First-principles data

compound  space group  case  functional  electronic contribution to the dielectric constant as entered in AMSET
TaHS2  P6_3/mmc  temperature: 300, bands: hse06, carriers: holes, doping: 19  perturbation theory (r²SCAN)  8.4
Li2Mg2Se3  R-3m  temperature: 300, bands: hse06, carriers: holes, doping: 19  perturbation theory (r²SCAN)  5.1